- Al2AuPtLa, slab model of the (100) surface, thickness t ≈ 9 Å (ordered-cell indices), Cd substitution at the outermost Al sites: hybrid DFT (HSE06) vacuum work function 3.8 eV
- TiHf3S4Se4, yttrium at the hafnium position (site 2 of 3) in a sheet, sublattice concentration 1/9: DFT (r2SCAN) (remark: doubtful) vacuum work function 6.4 eV
- La2Y3 (R-3m), (10-11) surface, 9.3 Å film: DFT (r2SCAN) vacuum work function 3.0 eV
- MnCo2Al3 (P4/mmm), (110) surface, 4.0 Å film: DFT-PBEsol vacuum work function 4.7 eV
- tetragonal Ni2PtRu (P4/mmm, no. 123), (110) slab, slab thickness = 9.3 Å: hybrid DFT (HSE06) vacuum work function 4.9 eV
- tetragonal Rh2ThB2C (I4/mmm, no. 139), (100) slab, slab thickness = 5.8 Å: r2SCAN+SOC vacuum work function 4.1 eV
- trigonal AgPd2Mg7 (P3m1, no. 156), (11-20) slab, slab thickness = 4.6 Å: hybrid DFT (HSE06) vacuum work function 3.5 eV
- orthorhombic NbAgRb2S4 (Fddd, no. 70), (100) slab, slab thickness = 7.3 Å: DFT (r2SCAN) vacuum work function 3.8 eV
- monoclinic CuAl (P2_1/m, no. 11), (010) slab, slab thickness = 8.0 Å: DFT (r2SCAN) vacuum work function 4.6 eV
- PtPd8Zn2 (C2/m), (100) surface, 20.1 Å film: DFT (LDA) vacuum work function 4.8 eV
- Heusler AlPd2Sc (Fm-3m, no. 225), (110) slab, slab thickness = 8.9 Å: mBEEF vacuum work function 4.1 eV
- tetragonal Cu3CoSc4 (P4/mmm, no. 123), (110) slab, slab thickness = 8.9 Å: DFT (r2SCAN) (remark: doubtful) vacuum work function 3.6 eV
- Sc2CoAl4Ge2 (I4/mmm), (100) surface, 8.0 Å film: hybrid DFT (HSE06) vacuum work function 4.2 eV
- LaAg2Si2 (I4/mmm), (100) surface, 8.5 Å film: HSEsol vacuum work function 3.9 eV
- MgNi6Ge6 (P6/mmm), (10-11) surface, 3.8 Å film: DFT (r2SCAN) vacuum work function 4.7 eV
- tetragonal BiZrSc (P4/nmm, no. 129), (100) slab, slab thickness = 10.6 Å: hybrid DFT (HSE06) vacuum work function 3.7 eV
- orthorhombic Mo3Nb2Ti (Cmm2, no. 35), (100) slab, slab thickness = 9.5 Å: HSE03 vacuum work function 3.7 eV
- Co4Ga3Al (P4/mmm), (110) surface, 4.0 Å film: HISS (remark: doubtful) vacuum work function 4.3 eV
- tetragonal ordered CuS0.5Te0.5 (P4mm, no. 99), 2D sheet, 1 ML: rev-vdW-DF2 (remark: doubtful) vacuum work function 6.3 eV
- trigonal Al3RhRu2 (P-3m1, no. 164), (10-10) slab, slab thickness = 14.6 Å: DFT-PBEsol vacuum work function 4.5 eV
- monoclinic InTi3N (C2/m, no. 12), (100) slab, slab thickness = 4.4 Å: hybrid DFT (HSE06) vacuum work function 3.9 eV
- rhombohedral CuNiIrBa (R3m, no. 160), (11-20) slab, slab thickness = 4.2 Å: DFT (r2SCAN) (remark: doubtful) vacuum work function 3.8 eV
- Sn3PdBa, slab model of the (100) surface, about 10 Å thick, with gold in place of the outermost palladium: BLYP vacuum work function 3.0 eV
- hexagonal SnNi3 (P6_3/mmc, no. 194), (0001) slab, slab thickness = 8.4 Å: DFT-PBEsol vacuum work function 4.9 eV